Simulation summary

| crystal | space group | functional | result |
|---|---|---|---|
| cobalt sulfide CoS | C2/m | r²SCAN+rVV10 | exfoliation energy 23.0 meV/Å²; exfoliation energy 65 meV/atom; layer states at Fermi level 0.43 per eV per atom; layer work function 4.94 eV; layer thickness between outermost nuclei 2.90 Å |
| Ba5O4(OH)2 | P-3m1 | r²SCAN+rVV10 | exfoliation energy 15.9 meV/Å²; exfoliation energy 17 meV/atom; exfoliation energy from a better stacking 25.3 meV/Å²; layer ionisation energy 3.93 eV; layer electron affinity 1.25 eV |
| Sb₃SeBr₄Cl₃ | P3m1 | r²SCAN+rVV10 | exfoliation energy 11.3 meV/Å²; exfoliation energy 56 meV/atom; layer step in vacuum level 0.29 eV |
| bismuth indium sulfide BiInS₂ | P3m1 | r²SCAN+rVV10 | exfoliation energy 52.4 meV/Å²; exfoliation energy 156 meV/atom; exfoliation energy without relaxing the layer 64.8 meV/Å²; exfoliation energy from a better stacking 58.0 meV/Å²; layer states at Fermi level 0.14 per eV per atom |